crystal & symmetry & method & θ$_D$^el [K] \\
\hline
NbRu$_2$ & I4/mmm, #139 & PBEsol & 355.8 \\
ZnAu2Al & P4/mmm & PBEsol & 153.0 \\